Computed values

formula & system & functional & shortest As–O separation, defect charge +2 [angstrom] & distance of the As atom from the lattice site, charge +2 [angstrom] & shortest As–O separation, defect charge 0 [angstrom] & distance of the As atom from the lattice site, charge 0 [angstrom] & shortest As–O separation, defect charge -1 [angstrom] & distance of the As atom from the lattice site, charge -1 [angstrom] \\
\hline
rhombohedral LaAlO$_3$ & As-on-La substitution (AsLa) & DD-RSH-CAM & 1.76 & 1.20 & 1.83 & 0.77 & 1.87 & 0.45 \\